An O atom (bonded to 2 In and 1 Ga; to 1 In and 2 Ga without the defect; 3.01 Å from the defect) at an O vacancy holding one H (charge -1; as H on metal; the missing O was bonded to 3 Ga and 1 Zn; nearest metals Ga at 2.0 Å, Ga at 2.2 Å, Ga at 2.4 Å, Zn at 2.4 Å and Ga at 3.0 Å) in amorphous indium gallium zinc oxide with an atomic ratio of In:Ga:Zn = 1:3:2 was studied in LAK on r2SCAN geometries (remark: such values missed their lab check; a learned potential made the glass; it may ionize in a larger cell; metals trap two of the electrons, and in HSE06 such forms are almost never as stable as charge +1; includes a lasting rearrangement of the glass), where its oxygen-17 quadrupolar coupling C_Q equals -2.91 MHz.
an N vacancy near the interface of Si3N4 on the polar faces of GaN (6.0 Å into the GaN from interface 2, the N face, (000-1), of GaN against Si3N4, at a site bonded to 4 Ga) was studied in HSE06 (remark: one site in one model), where its net spin moment, q = +3 equals 0.00 Bohr magnetons and its d_min(Ga–Ga) across the vacancy, q = +3 equals 3.81 Å.
CH3N(CH2)CH2CH2N(CH3)CH3 adsorbed on NiAl(110) exposing both Al and Ni atoms was studied in optB88-vdW//rev-vdW-DF2 (remark: the same calculation in rev-vdW-DF2 missed its lab check), where its formation energy referenced to gas-phase CH4, NH3 and H2 equals 4.90 eV.
Within LAK on r2SCAN geometries, an O atom (bonded to 2 In and 2 Zn; 3.90 Å from the defect) at an O vacancy holding two H (charge +2; as one H on metal and a hydroxyl; the missing O was bonded to 2 In and 2 Zn; nearest metals Zn at 1.9 Å, In at 2.2 Å, In at 2.2 Å, Zn at 2.6 Å and Zn at 3.5 Å) in amorphous indium gallium zinc oxide with an atomic ratio of In:Ga:Zn = 2:1:1 (remark: such values missed their lab check; a learned potential made the glass) is found to have an oxygen-17 quadrupolar coupling C_Q of 1.53 MHz.
Within LDA, a bilayer van der Waals heterostructure of MoSe2 on WSe2 with parallel alignment and AbA CaC stacking order (sites lettered from the bottom, anions in capitals, strained to a common lattice, doped by two symmetric gates, carriers at 300 K, atoms held fixed, steps are vacuum above minus below, each extrapolated to the plane midway between the outermost atoms) (remark: the same calculation in r2SCAN+rVV10 missed its lab check) is found to have a potential step at an n-type carrier density of 3×10¹³ cm⁻² of -69.9 mV.
HBr adsorbate on the clean (111) surface of rhodium (not dissociated, surface concentration 1.01E14 cm-2) was studied in vdW-DF2 (remark: the same calculation in r2SCAN+rVV10 missed its lab check; at best metastable, as a reacted form is lower in r2SCAN+rVV10), where its adsorbate binding energy E_b (more negative = stronger binding) equals -0.27 eV.
Within r2SCAN+rVV10//rev-vdW-DF2, CH3CH2OH* dissociation to CH3CHOH* and H* on the PhEt-covered Ru(0001) surface (1.3 PhEt/nm²) (1.59 nm² cell, PhEt: ethylbenzene) (remark: not checked against measurements) is found to have a reaction energy with each species adsorbed separately of -0.21 eV.
Pt on Mg's site in MgO (space group Fm-3m) (charge +2, no free-carrier scattering) was studied in r2SCAN + T-matrix and Boltzmann transport (remark: this method missed its lab check on dopants that give free carriers; the defect's scattering is probably a little low), where its phonon thermal conductivity at 300 K and a defect density of 1 × 10¹⁷ cm⁻³ equals 53.7 W/(m K), its κ_L at 300 K with 1 × 10¹⁸ defects/cm³ equals 53.4 W/(m K), its κ_L at 300 K with 1 × 10¹⁹ defects/cm³ equals 50.2 W/(m K), its 300 K lattice thermal conductivity at a defect density of 1E20 cm-3 equals 35.7 W/(m K) and its lattice thermal conductivity κ_L (300 K, 1e21 defects/cm³) equals 13.2 W/(m K).
polar o-Hf0.5Zr0.5O2 with 3.12% of the cations replaced by Sr and 1.56% of the O sites left vacant as compensation (coherently strained (001) film, +3% biaxial, disorder represented by one Zr16Hf15SrO63 quasirandom cell, single ferroelectric domain, 1-axis long, 3-axis parallel to the fluorite-referenced polarization) was studied in r2SCAN+rVV10, where its frozen-ion piezoelectric stress coefficient e33 equals 0.51 C/m², its e33 (internal-strain contribution) equals -3.17 C/m² and its elastic stiffness coefficient C33, clamped-ion contribution equals 398 GPa.
Within HISS, O-deficient site (V_O) with added F close to the a-HfO2/a-InGa3Zn2O8 interface (within non-crystalline HfO2, 2.0 Å from interface no. 1) (remark: one site in one model; includes a wider rearrangement of the stack; a lower structure may be missing; not checked against measurements) is found to have a passivation reaction energy referenced to F2 molecules, with the Fermi level at mid-gap of amorphous InGa3Zn2O8 (negative = exothermic) of -2.03 eV and a reaction energy of passivation by HF with release of 1/2 H2, Fermi level at midgap of amorphous InGa3Zn2O8 (negative = exothermic) of 1.02 eV.
the gas-phase abstraction Al(CH3CH(CH3)O)(CH3)2 + CH3 → Al(CH3C(CH3)O)(CH3)2 + CH4 was studied in transition-state theory with Eckart tunneling on r2SCAN-D4//ωB97X-D3(BJ), where its log10 of the bimolecular rate constant in cm³/(molecule·s) at 100 °C (high-pressure limit) equals -15.1, its log10 of the bimolecular rate constant in cm³/(molecule·s) at 200 °C (high-pressure limit) equals -14.7, its log10 of the bimolecular rate constant in cm³/(molecule·s) at 300 °C (high-pressure limit) equals -14.4 and its log10 of the bimolecular rate constant in cm³/(molecule·s) at 400 °C (high-pressure limit) equals -14.2.
one Rh atom on free-standing monolayer 1T-HfSe2 with one Se vacancy in the upper face (where it lands from above) was studied in r2SCAN+rVV10, where its Bader charge on the Rh atom equals -1.03 e and its minimum Rh–Hf distance equals 2.53 Å.
Within B3LYP-D4/C-PCM, the second transition state in the aqueous cleavage of the Ge-O bond of GeH2(SiH3)-OH (a cluster model of SiGe) by OH⁻ (3 further explicit waters, etchant at 1 mol/L, associative path; at this point: Ge-O breaks and H transfer) is found to have a distance between the central Ge and the leaving O of 2.422 Å and an imaginary-mode frequency ν_i (magnitude) of 769 1/cm.
Within r2SCAN+rVV10, rock salt Al0.67Sc0.33N with compensating vacancies on 2.08% of the cation sites and compensating vacancies on 2.08% of the N sites (stress-free, Al31Sc16N47 SQS supercell, one configuration) is found to have a volume per cation of 18.85 Å3.
Within r2SCAN+rVV10, an unsupported 5-cation-layer (111) slab cleaved from ferroelectric o-Hf0.5Zr0.5O2 (Pca21) (polar axis c, Hf and Zr in alternate planes, in-plane lattice relaxed, with areas as cut, bare) (remark: not checked against measurements) is found to have a mean cation Bader charge Q_B in cation layer 1 from the positively polarised surface of 2.64 e, a mean cation Bader charge Q_B in cation layer 2 from the positively polarised surface of 2.67 e, a mean cation Bader charge Q_B in cation layer 3 from the positively polarised surface of 2.67 e, a mean cation Bader charge Q_B in cation layer 4 from the positively polarised surface of 2.67 e and a mean cation Bader charge Q_B in cation layer 5 from the positively polarised surface of 2.64 e.
gaseous PHBr⁻ (singlet, anion of: bromohydridophosphorus) was studied in ωB97X-D3(BJ), where its q_Hirshfeld(P) equals -0.55 e, its q_Hirshfeld(H) equals -0.08 e and its q_Hirshfeld(Br) equals -0.37 e.